Calculated properties

r2SCAN meta-GGA predicts that hexagonal Zr5Ge3P (space group P6_3/mcm) has an electrons per atom (filled shells, Zr 4d) of 3.1, a band centre from the Fermi level (filled shells, Zr 4d) of -2.15 eV, an electrons per atom (filled shells, Ge 4s) of 1.4, a band centre from the Fermi level (filled shells, Ge 4s) of -8.81 eV, an electrons per atom (filled shells, Ge 4p) of 3.0 and a band centre from the Fermi level (filled shells, Ge 4p) of -2.68 eV.